The reaction S-H* + Si2Cl6 → S-Si(SiCl3)Cl2* + HCl (first ligand exchange; SiCl3 = trichlorosilyl) on mixed SH- and H-terminated Ge(100)-(2×1), one of each on every dimer, SH all on one side of the dimer row (cell cross-section 1.28 nm² parallel to the surface) was studied in ωB97M-V//r2SCAN+rVV10 (remark: r2SCAN+rVV10 missed its lab check on barriers), where its activation energy with respect to the adsorbed reactant equals 0.87 eV, its apparent activation energy (TS relative to the separated reactants) equals 0.39 eV, its reverse reaction barrier relative to the adsorbed product state equals 0.30 eV and its ΔE‡_overall, largest rise from any state to a subsequent one, desorption step included equals 0.87 eV.

Within rev-vdW-DF2//r2SCAN+rVV10, the reaction O-Si(OEt)3* + NH2 → O-Si(OEt)2(OCHMe)* + NH3 (hydrogen abstraction by a radical; following O-H* + Si(OEt)4 → O-Si(OEt)3* + EtOH; the grafted Si is bonded to one O of the surface) on (101) surface of α-cristobalite SiO2 with 4.9 Q³ silanols per nm² (calculated in a cell of 1.63 square nanometers) (remark: not checked against measurements; depends by tenths of an eV on whether the radical is hydrogen-bonded; depends on whether the radical takes a hydrogen bond) is found to have a ΔE‡ relative to the adsorbed reactants of 0.05 eV, a ΔE‡ relative to separated reactants of -0.12 eV, a reverse barrier height measured from the adsorbed product state of 0.69 eV and an effective activation barrier E_eff (maximum height of any state above any preceding state, desorption included) of 0.26 eV.